Simulation summary

Calculations on LaRhIn (space group P6̄2m) with r²SCAN yield a theoretical bandgap energy of 0.00 eV.
With rSCAN, we obtain for HgZn₃S₂Te₂ (space group P3m1) a theoretical bandgap energy of 0.31 eV.
Calculations on TaCl2I2 (space group Immm) (+4.5% shear strain between [010] and [100]) with r²SCAN+rVV10 yield a theoretical bandgap energy of 1.35 eV.
Calculations on In₂ZnSnO₄ (space group P3̄m1) with LDA yield a theoretical bandgap energy of 0.00 eV.